DFT results

Compound  Symmetry  Case  Method  Remark  Surface energy σ [J m⁻²]
hexagonal ScAgGe(10-10) slab  P-62m  slab thickness = 19.7 Å  PET-MAD-S 1.6 (machine-learned potential)  -  1.46
YGaF6  Fm-3m  (001) surface, 4.1 Å film  DFT-PBEsol  -  0.74
tetragonal Cs4TlCl5(110) slab  I4  slab thickness = 7.6 Å  r²SCAN+SOC  doubtful: it includes the strain energy of another functional's geometry  0.18
monoclinic Y4CTe2(001) slab  C2/m  slab thickness = 7.3 Å  DFT-HSE06  doubtful: it includes the strain energy of another functional's geometry  0.50
ScSnTe  P4/nmm  (001) surface, 8.8 Å film  DFT-r2SCAN  -  0.39
monoclinic K2SnBr4(001) slab  C2/m  slab thickness = 15.7 Å  PET-OMat-S (machine-learned potential)  -  0.10
MgCdSe2  R-3m  (11-20) surface, 7.9 Å film  DFT (LDA)  doubtful: it includes the strain energy of another functional's geometry  0.70
orthorhombic Na5InO4(100) slab  Pmmn  slab thickness = 11.0 Å  DFT-r2SCAN  -  0.93
SrNi2In2  C2/m  (001) surface, 9.6 Å film  r²SCAN-L  doubtful: it includes the strain energy of another functional's geometry  0.96
tetragonal Mg5In2Ga(100) slab  I4/mmm  slab thickness = 8.9 Å  DFT-HSE06  doubtful: it includes the strain energy of another functional's geometry  0.63
tetragonal La2Cu2Ga(101) slab  P4/mbm  slab thickness = 5.2 Å  WC  doubtful: it includes the strain energy of another functional's geometry  1.24
monoclinic InAlS2(110) slab  C2/m  slab thickness = 10.1 Å  SevenNet-0 (machine-learned potential)  -  0.39